LaY3O6 (R3) | r²SCAN | ρ_calc: 5.48 g/cc | formation energy with respect to competing phases: 50 meV atom⁻¹ | E_coh: 7.11 eV/atom
delta-Ni2Si | r2SCAN, from the Fermi surface | mean free-carrier plasma frequency ωpl: 4.38 eV [expt.: plasma energy = 2.4 eV (optical)]